{"compound": "Al4In2N5P", "space_group": "P3m1", "system": "on the lattice of Ga2Al4N5P", "method": "PET-OMat-S (machine-learned potential)", "lowest zone-center optical phonon frequency (negative if imaginary) [cm⁻¹]": 27.80}
{"compound": "A15 Ta3Au", "space_group": "Pm-3n", "system": "+1% uniaxial strain along [001], other dimensions held", "method": "hybrid DFT (HSE06)", "lowest zone-center optical phonon frequency (negative if imaginary) [cm⁻¹]": 74.53}
{"compound": "LiPdAu6", "space_group": "I4/mmm", "method": "DFT (PBEsol)", "lowest zone-center optical phonon frequency (negative if imaginary) [cm⁻¹]": 57.68}
{"compound": "PtSrBaCl", "space_group": "P2_1/m", "method": "hybrid DFT (HSE06)", "lowest zone-center optical phonon frequency (negative if imaginary) [cm⁻¹]": 47.08}
{"compound": "Cd5MgS2Te4", "space_group": "P3m1", "system": "at 3 GPa", "method": "DFT (PBEsol)", "lowest zone-center optical phonon frequency (negative if imaginary) [cm⁻¹]": 14.41}
{"compound": "Ru2LaGeP", "space_group": "I4mm", "method": "DFT (r2SCAN)", "lowest zone-center optical phonon frequency (negative if imaginary) [cm⁻¹]": 110.4}
{"compound": "Mo5W3", "space_group": "P4/mmm", "method": "hybrid DFT (HSE06)", "lowest zone-center optical phonon frequency (negative if imaginary) [cm⁻¹]": 77.07}
{"compound": "Mo3S3Se2Te", "space_group": "P3m1", "system": "+0.8% uniaxial strain along [1-100]", "method": "PET-OMAD-S+D3(BJ) (machine-learned potential)", "lowest zone-center optical phonon frequency (negative if imaginary) [cm⁻¹]": 29.25}
{"compound": "beryllium selenide", "space_group": "P4/nmm", "system": "+0.5% uniaxial strain along [100]", "method": "GFN1-xTB (tight binding)", "lowest zone-center optical phonon frequency (negative if imaginary) [cm⁻¹]": 103.1}
{"compound": "Li2KAs", "space_group": "R3m", "method": "DFT (PBEsol)", "lowest zone-center optical phonon frequency (negative if imaginary) [cm⁻¹]": 60.23}
{"compound": "PdNa2S2", "space_group": "Immm", "method": "DFT (r2SCAN)", "lowest zone-center optical phonon frequency (negative if imaginary) [cm⁻¹]": 103.5, "average ε∞": 6.224, "long-wavelength index of refraction (isotropic average)": 2.495}
{"compound": "In3BAs3Sb", "space_group": "Pm", "method": "SOGGA", "lowest zone-center optical phonon frequency (negative if imaginary) [cm⁻¹]": 17.61}
{"compound": "Au2ZrYGe2", "space_group": "P3m1", "method": "DFT (PBEsol)", "lowest zone-center optical phonon frequency (negative if imaginary) [cm⁻¹]": 48.53}
{"compound": "SnCdO2", "space_group": "I-42d", "system": "on the lattice of CdZnO2", "method": "MACE-MPA-0 (machine-learned potential)", "lowest zone-center optical phonon frequency (negative if imaginary) [cm⁻¹]": -164.3}
{"compound": "Al5AsSb4", "space_group": "I-4", "system": "at 1 GPa", "method": "DFT (r2SCAN)", "lowest zone-center optical phonon frequency (negative if imaginary) [cm⁻¹]": 87.04, "lattice thermal conductivity at 300 K, averaged over x, y and z [W m-1 K-1]": 40.07, "κL perpendicular to c at 300 K [W m-1 K-1]": 40.07, "c-axis lattice thermal conductivity at 300 K [W m-1 K-1]": 40.06, "mean phonon thermal conductivity κph at 300 K, excluding phonon-isotope scattering [W m-1 K-1]": 40.94}
{"compound": "Ca4AsSeSCl", "space_group": "I-4m2", "system": "+1% uniaxial strain along [100]", "method": "DFT (r2SCAN)", "lowest zone-center optical phonon frequency (negative if imaginary) [cm⁻¹]": 93.84, "average ε∞": 5.238, "long-wavelength index of refraction (isotropic average)": 2.289}